GeCl4 adsorbed on Si0.5Ge0.5(100)-(2×1), with one H on each dimer atom (coverage 0.82 per nm², intact) was studied in r2SCAN+rVV10 (remark: one random arrangement of the alloy; at best metastable, as a reacted form is lower in r2SCAN+rVV10), where its shortest nonbonded distance from adsorbate Ge to surface H equals 3.06 Å and its largest change in Ge-Cl bond length on adsorption equals 0.007 Å.